First-principles data

Crystal & System & Theory & Remark & Result \\
\hline
dimerized silicon (100)-(2×1) with one Si–H bond per dimer atom & reaction Si-H* + SiH2(NMe2)2 → Si-SiH2(NMe2)* + HNMe2 (ligand exchange on a hydrogen-ended surface), slab area 1.18 nm² per cell & r2SCAN+rVV10 & not checked against measurements & binding energy of the reactant to the surface (negative if bound) -0.51 eV; reaction energy from separated reactants to separated products 0.24 eV \\
α-cristobalite SiO$_2$(101) with a single-silanol surface concentration of 4.9 × 10¹⁴ cm⁻² & reaction O-Mg(C5H5)* + H2 → O-MgH* + CpH (co-reactant's ligand exchange; following O-H* + MgCp2 → O-Mg(C5H5)* + CpH; the grafted Mg is bonded to one O and one OH of the surface), slab area 1.63 nm² per cell & RPBE//r2SCAN+rVV10 & not checked against measurements & binding energy of the reactant to the surface (negative if bound) 0.17 eV; reaction energy from separated reactants to separated products 0.97 eV; energy of reaction with all products still adsorbed, relative to the isolated reactants 0.74 eV; gaseous product desorption energy 0.23 eV \\
2×1-reconstructed Ge(100) with each dimer atom terminated by one H & reaction Ge-H* + AlCl3 → Ge-AlCl2* + HCl (ligand exchange on a hydrogen-ended surface), periodic surface cell, 1.28 nm² & rev-vdW-DF2//r2SCAN+rVV10 & not checked against measurements & E$_{ads}$ of the unreacted molecule (negative = bound) -0.79 eV \\
β-Si$_3$N$_4$(0001) slab with 6.0 NH$_2$ and 6.0 NH surface sites per nm² & reaction N-H* + Ti(OEt)4 → N-Ti(OEt)3* + EtOH (first ligand exchange), slab area 1.50 nm² per cell & RPBE//r2SCAN+rVV10 & not checked against measurements & binding energy of the reactant to the surface (negative if bound) 0.60 eV; reaction energy from separated reactants to separated products 0.85 eV; energy of reaction ΔE$_r$ at the most favourable site studied (reactants and products both separated) 0.95 eV; energy of reaction with all products still adsorbed, relative to the isolated reactants 1.21 eV; gaseous product desorption energy -0.36 eV \\